We ran r²SCAN, harmonic on Mg32Si15C [Im-3m, #229] (element: C) and found that its single-axis r.m.s. atomic displacement √⟨u²⟩ of C at T = 298 K (r2SCAN meta-GGA) is 0.107 angstrom.